Computed values

Formula  Space group  Theory  Result
MgNiSb  Pnma  DFT (r2SCAN)  volumetric mass density 6.24 g cm⁻³; formation energy ΔEcp relative to the most competing phases 108 meV atom⁻¹; atomisation energy per atom 3.30 eV/atom; total density of states (TDOS) at EF 0.46 per eV per atom
La₂TiTeS₄  Pnma  r2SCAN+rVV10  magnetization M 0.00 μB/atom
Cs₂BiCuBr₆  Fm3̄m  r2SCAN+rVV10  heat of formation -1.27 eV/atom
Pt₂Ge  Pnma  DFT (r2SCAN)  heat of formation -0.35 eV/atom